{"formula": "ZnBiSr2O5", "sg": "Cmc21", "xc": "r2SCAN", "ρλ along the worst axis [×10⁻¹⁶ Ω m²]": 282}
{"formula": "AuPd2Ca8", "sg": "Cm", "xc": "r2SCAN", "ρλ along the worst axis [×10⁻¹⁶ Ω m²]": 29.3}
{"formula": "Pd4NiCa2As3", "sg": "P-4m2", "xc": "r2SCAN", "ρλ along the worst axis [×10⁻¹⁶ Ω m²]": 31.7}
{"formula": "Mo6SmSe8", "sg": "R-3", "xc": "r2SCAN", "ρλ along the worst axis [×10⁻¹⁶ Ω m²]": 100}
{"formula": "ZrPdCuAl", "sg": "P-6m2", "xc": "r2SCAN", "ρλ along the worst axis [×10⁻¹⁶ Ω m²]": 23.2}
{"formula": "Ir4VY2Si3", "sg": "P-4m2", "xc": "r2SCAN", "ρλ along the worst axis [×10⁻¹⁶ Ω m²]": 32.2, "charge-current spin polarization Pj [%]": -21}
{"formula": "Rh2Mg2Ca", "sg": "P4/mbm", "xc": "r2SCAN", "ρλ along the worst axis [×10⁻¹⁶ Ω m²]": 34.6}
{"formula": "Y11Ir4Zn9", "sg": "Cmmm", "xc": "r2SCAN", "ρλ along the worst axis [×10⁻¹⁶ Ω m²]": 57.6}
{"formula": "Ga2IrSr", "sg": "Cmcm", "xc": "r2SCAN", "ρλ along the worst axis [×10⁻¹⁶ Ω m²]": 38.1}
{"formula": "InAc2CaN", "sg": "P4/mmm", "xc": "r²SCAN+rVV10", "ρλ along the worst axis [×10⁻¹⁶ Ω m²]": 102}
{"formula": "Co2Mg3Tb4", "sg": "P2/m", "xc": "r2SCAN", "ρλ along the worst axis [×10⁻¹⁶ Ω m²]": 43.5}
{"formula": "Au4Pd7Zr", "sg": "P-1", "xc": "r2SCAN", "ρλ along the worst axis [×10⁻¹⁶ Ω m²]": 22.9}